Compound & Symmetry & System & Theory & Remark & Result \\
\hline
Sc$_{2}$HfGa (1 1 0) & P4/mmm & 9.0 Å thick film & r²SCAN+SOC & - & electronic DOS in a window of about ±0.2 eV centered on the Fermi energy 1.088 states/eV per atom \\
Ca2Cu3Zn & P63/mmc & (10-10) surface, 9.2 Å film & r²SCAN & doubtful & electronic DOS in a window of about ±0.2 eV centered on the Fermi energy 0.516 states/eV per atom \\
Ag$_{2}$Cu$_{3}$Al$_{8}$ (1 1 0) & Cmmm & 13.7 Å thick film & r²SCAN & - & electronic DOS in a window of about ±0.2 eV centered on the Fermi energy 0.308 states/eV per atom \\
GdSi (0 1 0) & Pnma & 7.7 Å thick film & r²SCAN & - & electronic DOS in a window of about ±0.2 eV centered on the Fermi energy 0.335 states/eV per atom; DOS spin polarization near E$_{F}$ 64.89 %; maximum atom-resolved spin moment 7.323 μ_B \\
V$_{4}$Mo$_{4}$Cr (1 1 0) & I4/mmm & 6.4 Å thick film & HSE06 & - & electronic DOS in a window of about ±0.2 eV centered on the Fermi energy 0.808 states/eV per atom \\
MoCoGa (1 1 0) & I4mm & 13.7 Å thick film & PBEsol & - & electronic DOS in a window of about ±0.2 eV centered on the Fermi energy 0.833 states/eV per atom; maximum atom-resolved spin moment 0.000 μ_B; DOS spin polarization near E$_{F}$ 11.86 % \\
Mg$_{4}$Pt$_{2}$Ga$_{3}$ & - & (100) film, with a thickness of about 14 Å, orientation given in the ordered crystal's own axes & PBEsol & - & electronic DOS in a window of about ±0.2 eV centered on the Fermi energy 0.306 states/eV per atom \\
VNiGe (1 1 0) & Pnma & 4.6 Å thick film & PBEsol & - & electronic DOS in a window of about ±0.2 eV centered on the Fermi energy 0.941 states/eV per atom \\